Relaxed structures from a DFT study of interstitial O at the B core of the 90° Shockley partial in BAs (F-43m)

They can include metastable forms and reference structures, such as a clean host or a free molecule. Learned potentials proposed many of the starting structures, and made any amorphous part.

The defect in the dipole's cell (As288B288O, charge +1, net moment 1 μB), relaxed in r2SCAN:
577
Lattice="16.5858 -16.6472 0.0114 18.557 16.6472 -0.0169 0 0 13.5337" pbc="T T T"
As 17.312 -14.201 0.019
B 19.224 -13.488 0.022
As 13.282 -11.439 0.014
As 19.144 -11.419 0.015
B 15.234 -10.735 0.015
B 21.063 -10.7 0.013
As 9.281 -8.674 0.014
As 15.202 -8.654 0.013
As 21.038 -8.648 0.011
B 17.161 -7.965 0.013
As 17.182 -5.889 0.014
As 22.988 -5.922 0.005
B 24.933 -5.265 0.022
B 7.256 -5.168 0.003
B 13.27 -5.177 0.012
B 19.146 -5.203 0.011
As 24.965 -3.213 0.031
As 13.358 -3.091 0.018
As 19.231 -3.129 0.012
B 21.202 -2.451 0.003
B 3.202 -2.427 0.017
B 15.371 -2.414 0.016
As 15.601 -0.341 0.035
B 0.955 0.361 0.027
B 6.756 0.41 0.013
B 17.578 0.353 0.011
As 17.804 2.425 0.014
As 29.992 2.378 0.013
As 12.076 2.556 0.04
B 25.823 3.016 0.034
B 19.791 3.12 0.009
B 31.931 3.131 0.006
B 14.013 3.178 0.019
As 25.848 5.136 0.014
As 14.083 5.228 0.015
As 19.893 5.195 0.008
B 27.837 5.85 0.002
B 10.256 5.944 -0.008
B 16.025 5.904 0.009
B 21.875 5.878 0.008
As 10.253 7.974 -0.002
As 16.053 7.964 0.008
As 21.905 7.964 0.004
B 12.192 8.635 0.018
B 17.994 8.661 0.002
B 23.875 8.658 0.007
As 12.181 10.674 0.033
As 17.972 10.731 -0.001
As 23.857 10.755 -0.002
B 14.102 11.372 -0.004
B 19.909 11.433 -0.003
As 19.826 13.508 -0.005
B 15.934 14.179 -0.01
B 26.904 -2.586 0.108
As 2.95 -0.34 0.067
B 11.615 0.576 0.325
As 27.209 -0.59 0.41
B 9.966 0.568 1.07
As 29.481 -0.558 1.541
As 10.316 -3.017 1.606
As 9.334 2.541 1.551
As 14.399 -14.212 1.707
B 16.324 -13.496 1.71
As 16.231 -11.425 1.705
As 22.039 -11.397 1.69
B 12.253 -10.78 1.705
B 18.167 -10.727 1.705
As 12.236 -8.67 1.699
As 18.136 -8.657 1.703
As 23.932 -8.651 1.683
B 8.29 -7.96 1.706
B 14.212 -7.968 1.706
B 20.078 -7.962 1.702
B 25.875 -8.007 1.7
As 25.873 -5.979 1.708
As 14.234 -5.875 1.709
As 20.097 -5.899 1.702
As 8.291 -5.835 1.694
B 16.217 -5.194 1.707
B 22.048 -5.223 1.699
B 10.285 -5.129 1.655
As 22.116 -3.156 1.699
As 4.239 -3.098 1.709
As 16.305 -3.115 1.713
B 29.697 -2.583 1.694
B 24.067 -2.495 1.715
B 6.199 -2.359 1.72
B 12.399 -2.355 1.69
B 18.294 -2.426 1.704
As 18.497 -0.353 1.696
As 24.241 -0.41 1.683
B 20.495 0.342 1.67
B 33.215 0.35 1.68
B 3.957 0.384 1.744
B 14.711 0.367 1.732
As 14.911 2.442 1.711
As 20.751 2.412 1.692
As 3.636 2.459 1.696
B 28.866 2.985 1.701
B 16.872 3.128 1.706
B 22.784 3.077 1.692
B 5.521 3.194 1.681
B 11.186 3.308 1.7
As 28.825 5.123 1.692
As 16.97 5.199 1.701
As 22.86 5.169 1.696
As 11.208 5.31 1.702
B 24.86 5.836 1.715
B 13.147 5.935 1.704
B 18.931 5.893 1.698
B 7.364 5.967 1.65
As 13.16 7.971 1.709
As 18.966 7.969 1.696
As 24.877 7.958 1.7
B 15.09 8.656 1.699
B 20.924 8.665 1.694
As 15.07 10.71 1.697
As 20.907 10.749 1.69
B 16.99 11.419 1.691
B 22.862 11.461 1.69
As 16.911 13.486 1.683
B 18.82 14.201 1.685
As 18.598 16.291 1.693
B 27.803 -5.323 1.756
As 27.796 -3.296 1.798
As 6.041 -0.26 1.838
As 12.746 -0.285 1.783
As 26.737 2.315 1.774
B 26.194 0.283 1.938
As 9.87 -0.239 3.076
B 9.412 -2.298 3.301
As 32.26 -0.384 3.335
B 23.31 0.305 3.345
B 30.222 0.311 3.311
B 8.352 3.281 3.265
As 8.332 5.3 3.322
As 17.325 -14.2 3.395
B 19.238 -13.487 3.398
As 13.276 -11.447 3.393
As 19.148 -11.422 3.393
B 15.231 -10.74 3.394
B 21.07 -10.721 3.389
As 9.279 -8.679 3.396
As 15.202 -8.66 3.394
As 21.037 -8.665 3.39
B 11.25 -7.953 3.387
B 17.16 -7.967 3.393
B 22.97 -7.985 3.382
As 17.184 -5.893 3.394
As 22.974 -5.946 3.39
As 11.26 -5.836 3.373
B 24.915 -5.321 3.394
B 13.257 -5.16 3.401
B 19.146 -5.203 3.392
B 7.308 -5.106 3.393
As 24.929 -3.302 3.399
As 30.634 -3.211 3.405
As 13.319 -3.065 3.413
As 19.231 -3.132 3.391
As 7.297 -2.968 3.387
B 3.191 -2.429 3.391
B 15.351 -2.407 3.408
B 21.194 -2.448 3.388
As 21.361 -0.372 3.372
As 2.965 -0.338 3.398
As 15.571 -0.334 3.444
B 0.983 0.361 3.377
B 17.58 0.354 3.411
As 17.807 2.426 3.396
As 23.718 2.364 3.414
As 29.958 2.386 3.373
As 12.037 2.482 3.386
As 6.471 2.558 3.39
B 13.985 3.143 3.399
B 19.798 3.117 3.387
B 31.917 3.12 3.373
As 25.843 5.13 3.432
As 14.068 5.208 3.395
As 19.898 5.196 3.387
B 27.837 5.841 3.393
B 16.016 5.891 3.392
B 21.881 5.88 3.386
B 10.252 5.969 3.385
As 10.252 7.992 3.393
As 16.048 7.955 3.389
As 21.914 7.973 3.383
B 12.195 8.636 3.405
B 17.989 8.655 3.387
B 23.89 8.676 3.387
As 12.187 10.667 3.423
As 17.969 10.727 3.382
As 23.885 10.789 3.379
B 14.099 11.381 3.395
B 19.905 11.429 3.379
As 19.821 13.504 3.373
B 15.929 14.18 3.372
B 26.825 -2.597 3.507
B 11.813 0.396 3.464
B 25.813 3.009 3.476
B 6.934 0.567 3.679
As 26.514 -0.594 3.811
B 8.574 0.557 4.429
As 24.229 -0.567 4.93
As 9.191 2.519 4.943
B 33.2 0.347 5.032
B 7.371 5.949 5.039
As 18.601 16.292 5.039
As 14.383 -14.215 5.081
B 16.315 -13.502 5.084
As 16.225 -11.43 5.085
As 22.035 -11.387 5.088
B 12.278 -10.748 5.086
B 18.162 -10.731 5.084
As 12.252 -8.654 5.078
As 18.131 -8.662 5.085
As 23.937 -8.658 5.071
B 8.287 -7.964 5.088
B 14.221 -7.96 5.085
B 20.072 -7.97 5.08
B 25.873 -7.992 5.093
As 25.873 -5.961 5.1
As 14.243 -5.874 5.084
As 20.088 -5.911 5.083
As 8.289 -5.841 5.083
B 27.807 -5.309 5.126
B 16.224 -5.194 5.086
B 22.033 -5.246 5.081
B 10.276 -5.125 5.07
As 22.085 -3.196 5.08
As 4.215 -3.12 5.076
As 16.317 -3.118 5.087
As 10.296 -3.006 5.051
B 24.024 -2.581 5.076
B 29.656 -2.508 5.086
B 6.151 -2.366 5.073
B 18.304 -2.426 5.083
B 12.349 -2.348 5.128
As 18.512 -0.351 5.09
As 29.472 -0.413 5.053
As 5.791 -0.284 5.144
B 20.487 0.347 5.071
B 3.832 0.377 5.101
As 14.896 2.441 5.097
As 20.739 2.418 5.084
As 3.629 2.464 5.079
B 16.868 3.123 5.086
B 22.754 3.099 5.083
B 28.949 3.089 5.093
B 5.516 3.216 5.086
B 11.132 3.176 5.07
As 11.178 5.234 5.071
As 16.967 5.197 5.084
As 22.85 5.182 5.083
As 28.875 5.177 5.081
B 13.123 5.899 5.086
B 18.93 5.888 5.08
B 24.846 5.859 5.099
As 13.147 7.948 5.091
As 18.964 7.964 5.077
As 24.871 7.967 5.083
B 15.084 8.637 5.08
B 20.922 8.657 5.076
As 15.07 10.691 5.077
As 20.901 10.739 5.07
B 16.987 11.415 5.072
B 22.852 11.445 5.069
As 16.913 13.487 5.065
B 18.824 14.2 5.062
As 27.795 -3.278 5.16
B 14.602 0.372 5.15
As 26.984 2.348 5.164
As 12.527 -0.261 5.252
B 27.525 0.306 5.326
As 8.669 -0.272 6.451
B 9.13 -2.333 6.677
As 21.438 -0.38 6.73
As 32.345 -0.376 6.74
B 23.488 0.305 6.701
B 30.405 0.306 6.712
As 23.756 2.373 6.745
B 8.349 3.242 6.681
As 8.324 5.271 6.727
As 17.31 -14.202 6.775
B 19.22 -13.487 6.773
As 13.282 -11.44 6.78
As 19.142 -11.418 6.774
B 15.234 -10.736 6.78
B 21.059 -10.695 6.768
As 9.281 -8.674 6.782
As 15.203 -8.654 6.779
As 21.037 -8.646 6.772
B 11.256 -7.963 6.767
B 17.161 -7.965 6.778
B 22.978 -7.972 6.766
As 11.276 -5.857 6.75
As 17.183 -5.889 6.78
As 22.989 -5.923 6.775
B 24.933 -5.265 6.79
B 7.251 -5.169 6.773
B 13.271 -5.178 6.776
B 19.146 -5.203 6.777
As 24.965 -3.213 6.799
As 30.637 -3.227 6.76
As 7.179 -3.079 6.763
As 13.361 -3.092 6.774
As 19.231 -3.129 6.778
B 21.202 -2.451 6.769
B 3.192 -2.43 6.777
B 15.375 -2.415 6.776
As 2.918 -0.342 6.784
As 15.613 -0.341 6.782
B 0.941 0.355 6.768
B 6.711 0.404 6.821
B 17.586 0.353 6.769
As 17.806 2.426 6.777
As 29.992 2.378 6.779
As 6.482 2.493 6.769
As 12.073 2.554 6.798
B 25.823 3.016 6.801
B 19.792 3.12 6.773
B 31.931 3.13 6.771
B 14.01 3.18 6.782
As 25.848 5.136 6.781
As 14.081 5.228 6.78
As 19.893 5.195 6.773
B 27.838 5.849 6.77
B 10.25 5.939 6.761
B 16.024 5.904 6.775
B 21.874 5.877 6.774
As 10.251 7.97 6.766
As 16.052 7.963 6.774
As 21.904 7.962 6.771
B 12.19 8.633 6.785
B 17.992 8.659 6.769
B 23.873 8.656 6.774
As 12.18 10.672 6.8
As 17.97 10.729 6.765
As 23.853 10.751 6.765
B 14.101 11.371 6.762
B 19.905 11.429 6.763
As 19.821 13.504 6.758
B 15.934 14.179 6.755
B 26.905 -2.586 6.876
B 11.635 0.569 7.065
As 27.21 -0.59 7.178
B 9.99 0.55 7.784
As 29.484 -0.558 8.308
As 9.334 2.509 8.314
As 22.022 -11.383 8.448
B 10.286 -5.13 8.416
As 10.324 -3.017 8.351
B 12.416 -2.354 8.447
B 20.495 0.342 8.436
B 33.215 0.348 8.443
B 5.481 3.221 8.431
B 7.36 5.949 8.418
As 16.909 13.484 8.449
B 18.817 14.2 8.449
As 14.398 -14.213 8.471
B 16.322 -13.498 8.471
As 16.23 -11.426 8.47
B 12.254 -10.781 8.471
B 18.165 -10.728 8.468
As 12.237 -8.67 8.465
As 18.135 -8.658 8.469
As 23.933 -8.663 8.453
B 8.289 -7.958 8.474
B 14.212 -7.968 8.473
B 20.077 -7.962 8.467
B 25.873 -8.012 8.467
As 25.872 -5.982 8.476
As 14.235 -5.875 8.474
As 20.097 -5.899 8.469
As 8.29 -5.831 8.46
B 27.802 -5.325 8.523
B 16.218 -5.194 8.473
B 22.047 -5.223 8.466
As 22.115 -3.155 8.467
As 4.217 -3.118 8.475
As 16.306 -3.114 8.477
B 29.698 -2.584 8.461
B 24.066 -2.494 8.483
B 6.161 -2.368 8.477
B 18.295 -2.426 8.469
As 18.497 -0.353 8.46
As 24.24 -0.41 8.45
As 5.821 -0.292 8.505
As 12.809 -0.283 8.507
B 3.842 0.374 8.469
B 14.754 0.372 8.482
As 26.737 2.314 8.541
As 14.921 2.446 8.471
As 20.751 2.412 8.458
As 3.607 2.463 8.452
B 28.867 2.984 8.468
B 16.878 3.131 8.47
B 22.784 3.077 8.459
B 11.183 3.294 8.466
As 28.825 5.123 8.459
As 16.972 5.2 8.466
As 22.86 5.169 8.463
As 11.207 5.299 8.468
B 24.86 5.836 8.482
B 13.145 5.931 8.471
B 18.931 5.893 8.464
As 13.158 7.967 8.475
As 18.964 7.967 8.462
As 24.877 7.958 8.467
B 15.088 8.654 8.466
B 20.921 8.661 8.46
As 15.069 10.709 8.464
As 20.9 10.741 8.457
B 16.988 11.417 8.457
B 22.85 11.449 8.456
As 18.595 16.291 8.45
As 27.797 -3.297 8.566
B 26.194 0.283 8.706
As 10.086 -0.288 9.807
B 8.335 3.208 10.037
B 22.969 -7.989 10.147
As 11.262 -5.835 10.137
As 7.304 -2.938 10.146
B 9.464 -2.308 10.07
As 21.358 -0.371 10.14
As 32.266 -0.384 10.104
B 23.308 0.305 10.113
B 30.226 0.31 10.08
B 0.962 0.359 10.15
As 29.96 2.385 10.14
As 12.064 2.486 10.147
As 6.394 2.591 10.139
B 31.918 3.119 10.14
As 8.323 5.258 10.09
As 17.967 10.726 10.149
As 23.884 10.792 10.144
B 19.901 11.426 10.147
As 19.813 13.5 10.141
B 15.93 14.18 10.14
As 17.314 -14.201 10.163
B 19.222 -13.487 10.163
As 13.277 -11.447 10.161
As 19.141 -11.422 10.16
B 15.232 -10.742 10.161
B 21.061 -10.717 10.156
As 9.279 -8.678 10.162
As 15.202 -8.66 10.161
As 21.034 -8.663 10.157
B 11.251 -7.952 10.153
B 17.16 -7.968 10.161
As 17.183 -5.893 10.162
As 22.973 -5.948 10.156
B 24.914 -5.322 10.16
B 13.258 -5.159 10.167
B 19.145 -5.203 10.16
B 7.307 -5.089 10.157
As 24.929 -3.303 10.165
As 30.634 -3.212 10.173
As 13.325 -3.064 10.177
As 19.229 -3.132 10.159
B 3.179 -2.434 10.159
B 15.355 -2.406 10.174
B 21.192 -2.447 10.155
As 2.926 -0.341 10.166
As 15.581 -0.333 10.21
B 11.956 0.401 10.21
B 17.584 0.354 10.179
As 17.809 2.427 10.163
As 23.718 2.365 10.181
B 25.813 3.009 10.243
B 19.799 3.118 10.154
B 14.003 3.152 10.165
As 25.843 5.13 10.199
As 14.076 5.214 10.16
As 19.898 5.197 10.154
B 27.838 5.842 10.16
B 10.245 5.949 10.15
B 16.021 5.894 10.158
B 21.882 5.881 10.153
As 10.246 7.979 10.159
As 16.049 7.956 10.156
As 21.914 7.974 10.15
B 12.191 8.629 10.171
B 17.989 8.655 10.153
B 23.89 8.678 10.153
As 12.185 10.663 10.189
B 14.097 11.379 10.162
B 26.825 -2.598 10.274
B 6.532 0.546 10.257
O 7.835 0.188 10.508
As 26.514 -0.594 10.577
B 8.928 0.508 11.313
As 24.228 -0.567 11.697
As 9.238 2.535 11.732
As 12.252 -8.653 11.845
As 23.936 -8.663 11.835
As 8.29 -5.836 11.846
B 22.032 -5.246 11.846
B 10.281 -5.131 11.839
As 22.084 -3.196 11.847
As 4.208 -3.125 11.842
As 10.316 -3.018 11.824
B 24.024 -2.581 11.842
B 6.146 -2.364 11.842
As 29.473 -0.413 11.82
B 20.484 0.347 11.841
B 33.204 0.348 11.809
B 11.164 3.192 11.839
As 11.192 5.241 11.837
As 28.876 5.177 11.847
B 7.368 5.94 11.802
B 18.932 5.889 11.847
As 18.965 7.964 11.844
As 24.872 7.969 11.85
B 15.087 8.64 11.847
B 20.922 8.657 11.843
As 15.071 10.692 11.845
As 20.9 10.739 11.837
B 16.988 11.417 11.84
B 22.851 11.442 11.835
As 16.914 13.488 11.834
B 18.825 14.201 11.834
As 18.608 16.292 11.821
As 14.383 -14.216 11.852
B 16.315 -13.503 11.856
As 16.225 -11.43 11.855
As 22.025 -11.38 11.861
B 12.278 -10.748 11.853
B 18.162 -10.733 11.854
As 18.13 -8.663 11.854
B 8.288 -7.961 11.853
B 14.221 -7.959 11.852
B 20.071 -7.972 11.85
B 25.872 -7.995 11.858
As 25.872 -5.963 11.866
As 14.242 -5.873 11.852
As 20.087 -5.912 11.852
B 27.806 -5.311 11.892
B 16.223 -5.193 11.854
As 27.795 -3.278 11.927
As 16.315 -3.117 11.857
B 29.656 -2.508 11.853
B 12.363 -2.351 11.898
B 18.302 -2.425 11.853
As 18.508 -0.351 11.863
B 3.773 0.384 11.887
B 14.619 0.373 11.927
As 26.985 2.348 11.93
As 14.902 2.442 11.868
As 20.738 2.419 11.852
As 3.607 2.47 11.852
B 16.872 3.125 11.855
B 22.753 3.099 11.851
B 28.95 3.088 11.86
B 5.494 3.225 11.859
As 16.969 5.198 11.851
As 22.85 5.183 11.85
B 13.133 5.906 11.853
B 24.846 5.86 11.865
As 13.151 7.952 11.858
As 5.699 -0.306 11.958
As 12.555 -0.264 12.031
B 27.526 0.306 12.092
As 8.739 -0.296 13.271
B 8.359 3.257 13.449
B 11.256 -7.964 13.536
B 22.977 -7.971 13.529
As 11.276 -5.859 13.522
As 30.637 -3.226 13.528
As 7.188 -3.076 13.53
B 9.154 -2.35 13.457
As 21.438 -0.38 13.498
As 32.344 -0.376 13.511
B 23.488 0.305 13.468
B 30.404 0.306 13.481
As 23.756 2.373 13.512
As 6.495 2.495 13.522
As 8.325 5.283 13.494
